Computed values

Compound; Symmetry; System; Method; Remark; Result
CsCoPuCl6; P21; -; HSE06; -; "sizes of the largest moments within atomic spheres (Pu) 4.72 μB; sizes of the largest moments within atomic spheres (Co) 2.69 μB"
film of Zn(0001) on TiO2(110) (rutile type); -; -; r²SCAN+rVV10; this method failed a lab check: a work of adhesion's change between two substrates; "work of separation 0.61 J/m²; work of adhesion (at most twice the metal's surface energy) 0.61 J/m²; contact angle 87 degrees"
Cd2SeTe(001)–Tl interface; -; -; r²SCAN; -; interface energy 0.06 J/m²
Sr2AuP; P21/m; 197Au Mössbauer spectrum; r²SCAN+rVV10; -; "quadrupole splitting (Au) 2.88 mm/s; field gradient Vzz (Au) 26.6 ×10²¹ V/m²; field gradient's asymmetry (Au) 0.36"
SrCa2Al; P4/mmm; -; r²SCAN; -; magnetic moment 0.00 μB/atom
Cd2SeTe(110)–Y3Si5 interface; -; -; r²SCAN with HSE06 band edges; "this method failed a lab check: a barrier's change between two contacts on one III–V crystal; this method failed a lab check: a barrier's change between two nitrides or other such compounds on Si or Ge"; "electron barrier -0.37 eV; hole barrier 1.47 eV"
Y3Au2Ga4; C2/m; 197Au Mössbauer spectrum; r²SCAN; -; "quadrupole splitting (Au) 3.96 mm/s; field gradient Vzz (Au) 37.2 ×10²¹ V/m²; field gradient's asymmetry (Au) 0.18"
Mg4P6N12Te; I-43m; for T = 600 K; r²SCAN; -; "frequency below which heat is carried in 100 nm grains (50%) 138 cm-1; frequency below which heat is carried in 100 nm grains (90%) 432 cm-1"
Rh2IrPd; R-3m; 193Ir Mössbauer spectrum; r²SCAN; -; "quadrupole splitting (Ir) 0.69 mm/s; field gradient Vzz (Ir) 4.50 ×10²¹ V/m²; field gradient's asymmetry (Ir) 0.00"
romarchite (tin monoxide); -; (V_O + K_Sn) complex; HSE06; -; binding energy (positive if they attract) (Fermi level at the conduction band's bottom) -0.03 eV
non-crystalline SbTe (atomic ratio Sb:Te = 52:48); -; -; r²SCAN with HSE06's shift; "a learned potential made the glass; this method failed a lab check: Tauc gap, between like materials"; calculated Tauc gap 0.433 eV
Tl3CrTi2S6; C2/m; -; r²SCAN; -; formation energy -1.08 eV/atom
Li2Ti2RhIrGa2; P-4m2; -; r²SCAN; -; "field gradient Vzz (Ir) -0.21 ×10²¹ V/m²; field gradient's asymmetry (Ir) 0.00; quadrupole coupling size (Ir) 4.13 MHz; highest NQR line (Ir) 2.07 MHz"
ZnTe(110)–YSn3 interface; -; -; r²SCAN; -; interface energy -0.14 J/m²
cementite-type Cr3C; -; -; r²SCAN with spin–orbit coupling; -; "magnetic anisotropy constant 0.15 MJ/m³; magnetic anisotropy energy 0.012 meV per magnetic atom"
NiIrSn4; P4/mmm; -; r²SCAN; -; "field gradient Vzz (Ir) 4.72 ×10²¹ V/m²; field gradient's asymmetry (Ir) 0.00"
TiV3Se8; R-3m; -; r²SCAN with spin–orbit coupling; -; "magnetic anisotropy constant -0.091 MJ/m³; magnetic anisotropy energy -0.048 meV per magnetic atom"
bilayer with Bi2Te3 on top of GeI2; -; -; HSE06 with a spin-orbit shift; -; "calculated lower sheet's gap 2.665 eV; calculated upper sheet's gap 0.439 eV"
La4NiSb; P21/m; -; r²SCAN; -; "field gradient Vzz (Ni) 5.78 ×10²¹ V/m²; field gradient's asymmetry (Ni) 0.70; quadrupole coupling size (Ni) 22.7 MHz; highest NQR line (Ni) 12.2 MHz; field gradient Vzz (Sb) -8.37 ×10²¹ V/m²; field gradient's asymmetry (Sb) 0.22"
Ti3WIr2; P4/mmm; -; r²SCAN; -; "field gradient Vzz (Ir) -19.3 ×10²¹ V/m²; field gradient's asymmetry (Ir) 0.00; quadrupole coupling size (Ir) 380 MHz; highest NQR line (Ir) 190 MHz"
Sc2ZrIr2; P-3m1; 193Ir Mössbauer spectrum; r²SCAN; -; "quadrupole splitting (Ir) -1.33 mm/s; field gradient Vzz (Ir) -8.63 ×10²¹ V/m²; field gradient's asymmetry (Ir) 0.00"
P3Te2O12; R-3; -; r²SCAN; -; magnetic moment 0.00 μB/atom
Sc3Mn2Ge3; P63/mcm; -; r²SCAN with spin–orbit coupling; -; "orbital moments (spins along c, Mn) 0.016 μB; orbital moments (spins along a, Mn) 0.013 μB"
CaIr2In3; Cmcm; -; r²SCAN; -; "field gradient Vzz (Ir) -18.4 ×10²¹ V/m²; field gradient's asymmetry (Ir) 0.18"
FeCr2Se4; C2/m; -; HSE06; -; calculated least direct gap 1.50 eV
non-crystalline GeAsSe (atomic ratio Ge:As:Se = 36:26:38); -; -; r²SCAN; a learned potential made the glass; static dielectric constant 15.215
Fr2HgPdCl6; I4/mmm; -; r²SCAN+rVV10; -; "field gradient Vzz (Hg) -48.7 ×10²¹ V/m²; field gradient's asymmetry (Hg) 0.00; quadrupole coupling size (Hg) 456 MHz; highest NQR line (Hg) 228 MHz"
Hf3SnO8; P2; Hf_Sn center, growth conditions giving the lowest defect formation energy; r²SCAN with HSE06 band edges; further charges may be stable; formation energy with Fermi level at valence band top (charge 0) -0.07 eV
jeremejevite (Al6(BO3)5F3); -; electrons; HSE06 with spin–orbit coupling; -; Seebeck coefficient at 300 K (doping 1e+21 per cm³) -12 μV/K
La2Pd4GaSb3; P-4m2; -; r²SCAN; -; elastic constant (C44) 24.1 GPa
La4AuSn; P21/m; 197Au Mössbauer spectrum; r²SCAN; -; "quadrupole splitting (Au) 3.88 mm/s; field gradient Vzz (Au) 36.1 ×10²¹ V/m²; field gradient's asymmetry (Au) 0.28"
TaCr3Ga2C2; P3m1; -; r²SCAN with spin–orbit coupling; -; "magnetic anisotropy constant -1.13 MJ/m³; magnetic anisotropy energy -0.24 meV per magnetic atom"